hybrid DFT (HSE06) predicts that NbVRh4Sn2 (Cmmm) (remark: not the ground state) has an energy of mixing from VRh2Sn and NbRh2Sn in the I4/mmm structure of -34.57 meV/atom, a Poisson's ratio (Hill average) of 0.302, a longitudinal speed of sound in a polycrystal of 5.654 km/s, a transverse speed of sound in a polycrystal of 3.011 km/s and an elastic Debye temperature of 401.1 K.